First-principles data

Within SCAN, a neutral Ni-on-Cu antisite (next to 12 Cu) in NiCu₇ in Fm-3m (supercell of 32 atoms, under nickel-rich conditions) (remark: doubtful: it includes the strain energy of another functional's geometry) is found to have a defect formation enthalpy ΔH_f of 0.18 eV.

A neutral B vacancy (next to 3 N) in B₃N₂P in P3m1 (24-atom simulation cell, with respect to the elemental phases) was studied in DFT (r2SCAN), where its defect formation enthalpy ΔH_f equals 3.29 eV.

Within PBE+D3(BJ), a neutral Se vacancy in In₂SeS in P-6m2 (32-atom simulation cell, with respect to the elemental phases) is found to have a defect formation enthalpy ΔH_f of 2.14 eV.

Within DFT (PBE), a neutral O vacancy (site 3 of 5) in TiSc₂SiO₇ in Cm (33-atom simulation cell, with respect to the elemental phases) is found to have a defect formation enthalpy ΔH_f of 5.42 eV.

A neutral Zr vacancy in 211 MAX phase AlZr₂C (32-atom simulation cell, with respect to the elemental phases) was studied in DFT (r2SCAN), where its defect formation enthalpy ΔH_f equals 5.83 eV.

Within DFT-LDA, a neutral Se vacancy in GaInSSe in P-6m2 (32-atom simulation cell, with respect to the elemental phases) (remark: doubtful: it includes the strain energy of another functional's geometry) is found to have a defect formation enthalpy ΔH_f of 1.87 eV.

A neutral Pt vacancy in PdPtGe₂ in Pmn2₁ (32-atom simulation cell, with respect to the elemental phases) was studied in PET-MAD-S 1.6 (machine-learned potential), where its defect formation enthalpy ΔH_f equals 1.75 eV.

Within DFT (PBE), a neutral S vacancy (next to 2 Cd and 2 Co) in CoCd₃S₄ in Amm2 (32-atom simulation cell, with respect to the elemental phases) is found to have a defect formation enthalpy ΔH_f of 2.66 eV.